DFT results

[HSE06 hybrid DFT] interstitial O in amorphous In-Ga-Zn oxide (In:Ga:Zn = 2:1:1), mean over sites, Fermi level at the conduction band minimum, against ½O2 (remark: a learned potential made the glass; not checked against measurements, and a related check on crystals missed): defect formation energy E^f[X^q] for q = 0 = 0.91 eV, defect formation energy E^f[X^q] for q = -2 = -0.82 eV
[r²SCAN on HSE06 geometries] monoclinic HfO2 [P21/c], Co on Hf's site, charge -2, spin 3/2, about C1 symmetry, nucleus: O with 2 Hf at 1.98 to 2.05 Å and 1 Co at 2.09 Å, 2.09 Å from the atom with the most spin (remark: in a test radical the isotropic part was over 25% off the all-electron value): isotropic ¹⁷O HFCC = -14.4 MHz, electron–nuclear dipolar coupling constant T for ¹⁷O (A∥ = A_iso + 2T) = -2.68 MHz
[CCSD(T)//PBE0-D3(BJ)] gas-phase reaction HfCl3(OMe) → HfHCl3 + HCHO (remark: not checked against measurements; the saddle lies below the separated products): enthalpy of activation, ΔH‡, at T = 298 K for one step = 258.1 kJ/mol
[ωB97M-V/SMD//B3LYP-D4 with 12 explicit outer waters] [Ni(C2O4)(H2O)4](aq), octahedral, triplet, ligand bound by 2 carboxyl O; ligand, in any protonation state: oxalate: total IAO charge on the outer water molecules = 0.11 e
[B3LYP-D4/C-PCM] first intermediate in the aqueous cleavage of the Si-N bond of Si(NH2)3-NHSiH3 (a cluster model of silicon nitride) by acetic acid, 3 further explicit waters, etchant at 1 mol/L, associative path; at this point: adduct: Si-N bond distance (bond to the leaving group) = 1.751 angstrom, length of the new Si-O bond = 1.768 angstrom, angle of the new bond relative to the bond to the leaving group = 93 degrees
[r²SCAN+rVV10//rev-vdW-DF2] vanadium dichloride [C2/m] (remark: not checked against measurements; open d shells are described poorly without a U): harmonic ΔG of formation from V(s) + Cl2(g) at 200 °C and 1 bar Cl2 = -1.497 eV atom⁻¹, harmonic ΔG of formation from V(s) + Cl2(g) at 300 °C and 1 bar Cl2 = -1.443 eV atom⁻¹, harmonic ΔG of formation from V(s) + Cl2(g) at 400 °C and 1 bar Cl2 = -1.388 eV atom⁻¹
[r2SCAN meta-GGA] a-In-Ga-Zn-O (In:Ga:Zn = 3:2:1) containing an Cl_i defect, charge -1, as a chloride ion, with Cl bonded to Zn at 2.29 Å, Ga at 2.57 Å (remark: a learned potential made the glass): highest harmonic vibrational frequency of the defect atoms (host fixed) = 276 cm-1, Bader charge q_Bader of that Cl = -0.66 e
[r²SCAN+rVV10 on rescaled rev-vdW-DF2 geometries] Ni in place of one Si atom 0.5 Å below the Si-terminated tetragonal WSi2(112) surface (remark: the same calculation in rev-vdW-DF2 missed its lab check on pure metals): energy of substituting an atom from ferromagnetic solid nickel for silicon, with the removed atom going to solid silicon = 0.05 eV, solute segregation energy (zero at the corresponding site 4.4 Å deep, negative where this site is more stable) = -1.51 eV
[ωB97M-V/SMD//B3LYP-D4 with no outer waters] solution-phase equilibrium C5H10NO2S⁻ + [Co(H2O)6]²⁺ ⇌ [Co(C5H10NO2S)(H2O)3]⁺ + 3 H2O (solvent: water), ligand, in any protonation state: L-methioninate (remark: this method missed its lab check; the method's mean absolute error on like measurements is 8.1 log units): log10 of the complex formation constant at 25 °C = 15.8, ΔG° of reaction at 25 °C = -90.3 kJ/mol
[r²SCAN+rVV10//rev-vdW-DF2] cyclo[CH(SiI2)CHCHCHCH]* ⟶ cyclo[CH(SiI)CHCHCHCH]* + I* on TaSi2(10-12) with Si termination (remark: not checked against measurements; the surface itself rearranges): reaction energy relative to isolated adsorbed species, without coadsorbate interactions = -0.51 eV
[LAK] CsCl-type rhodium aluminide, structure optimized with r2SCAN: mean Fermi velocity vF = 8.73 ×10⁵ m/s
[optB88-vdW//rev-vdW-DF2] Al(CH3CH(CH2)CH3)3Cl* → Al(CH3CH(CH2)CH3)3* + Cl* on the Al/Sc-terminated Al3Sc(111) surface (remark: the same calculation in rev-vdW-DF2 missed its lab check; only an estimate, as no saddle converged): transition-state energy relative to the adsorbed reactant = 0.21 eV